Crystal & Symmetry & Case & experiment & Functional & K0 [GPa] \\
\hline
L21 MnNi2Si & - & - & - & DFT-PBEsol & 204 \\
hexagonal indium metal (In) & P63/mmc, hexagonal & started as P63/mmc & In (I4/mmm): bulk modulus 39.6 GPa (isothermal) & DFT-PBEsol & 44 \\
cubic dipalladium silicide (Pd2Si) & Fm-3m, cubic & - & - & LAK & 145 \\
tetragonal Cd2HgTe3 & I-4m2, tetragonal & - & - & Stillinger-Weber (force field) & 43 \\